{"formula": "monoclinic Ca₂ZrSnN₄", "sg": "P2/m, No. 10", "case": "point defect v_Ca⁰ (site 1 of 2), 32-atom cell", "xc": "LDA", "remark": "doubtful: the moment doesn't fit the electron count, so bands are partly filled on this k-mesh", "net magnetic moment of the simulation cell (spin only) [Bohr magnetons]": 1.352, "largest single-site spin moment (m_max) [Bohr magnetons]": 0.136}
{"formula": "wurtzite-kesterite Ag₂ZnSiS₄", "case": "point defect Sb_Si, 1 in 4", "xc": "r²SCAN+rVV10", "net magnetic moment of the simulation cell (spin only) [Bohr magnetons]": 1, "largest single-site spin moment (m_max) [Bohr magnetons]": 0.200}
{"formula": "rh-indium oxide", "case": "point defect Na_In, 1 in 16", "xc": "r²SCAN", "net magnetic moment of the simulation cell (spin only) [Bohr magnetons]": 2, "largest single-site spin moment (m_max) [Bohr magnetons]": 0.282}
{"formula": "Co2TeO3Cl2", "case": "Se substituting for O (site 2 of 2) in a sheet, 1 in 12", "xc": "LDA+U", "net magnetic moment of the simulation cell (spin only) [Bohr magnetons]": 24, "largest single-site spin moment (m_max) [Bohr magnetons]": 2.632}
{"formula": "rhombohedral CoB₂SnO₆", "sg": "R3̄, No. 148", "case": "point defect N_O, 1 in 18", "xc": "r²SCAN", "net magnetic moment of the simulation cell (spin only) [Bohr magnetons]": 10, "largest single-site spin moment (m_max) [Bohr magnetons]": 2.833}
{"formula": "tetragonal ZnTa₂N₄", "sg": "I4₁/amd, No. 141", "case": "point defect Li_Zn, 1 in 4", "xc": "PBEsol+U", "remark": "doubtful", "net magnetic moment of the simulation cell (spin only) [Bohr magnetons]": 0.321, "largest single-site spin moment (m_max) [Bohr magnetons]": 0.022}
{"formula": "tetragonal BaSr₂Hf₃O₉", "sg": "P4/mmm, No. 123", "case": "point defect Y_Hf (site 1 of 2), 1 in 6", "xc": "HSE06", "remark": "doubtful", "net magnetic moment of the simulation cell (spin only) [Bohr magnetons]": 0.500, "largest single-site spin moment (m_max) [Bohr magnetons]": 0.095}
{"formula": "monoclinic CaWO₄ (calcium tungstate)", "sg": "P2/c, No. 13", "case": "point defect Ag_Ca, 1 in 4", "xc": "r²SCAN", "net magnetic moment of the simulation cell (spin only) [Bohr magnetons]": 1, "largest single-site spin moment (m_max) [Bohr magnetons]": 0.469}